| Formula | Space group | System | Method | Remark | Result |
|---|---|---|---|---|---|
| Mg6Ir2Ag | P-3m1 | (0001) surface, 8.5 Å film | HSE06 | - | density of states within about 0.2 eV of the Fermi level 0.246 states/eV per atom |
| Ti2NbSn | Fm-3m | - | r2SCAN+D3(BJ) | - | density of states within about 0.4 eV of the Fermi level 0.708 states/eV per atom |
| K2Cu3Ge5O14 | P-1 | neutral O vacancy (site 6 of 7), 48-atom cell | r2SCANh | - | calculated widest gap near the Fermi level 1.726 eV; calculated gap between filled and empty levels 1.726 eV; net spin moment of the cell 6 μB; largest spin moment on one atom 0.736 μB |
| Al4B2N2As3P | P1 | - | r²SCAN | - | formation energy -0.57 eV/atom |
| AlSCl | C2/m | Te incorporated on the S sublattice, 1 in every 12 substituted | DD-r2SCANH | - | calculated widest gap near the Fermi level 5.652 eV; calculated gap between filled and empty levels 5.652 eV |
| Hf2Ir2Co2InGa | P-4m2 | Tl substituting for In, 1 in 4 | r2SCAN+rVV10 | doubtful: it includes the strain energy of another functional's geometry | substitution energy 1.28 eV |
| LiBa2CuP2 | P-6m2 | (11-20) surface, 10.7 Å film | HLE16 | - | ionization potential 3.49 eV |
| HfHgGa2 | C2/m | - | r²SCAN | - | density of states within about 0.4 eV of the Fermi level 0.313 states/eV per atom |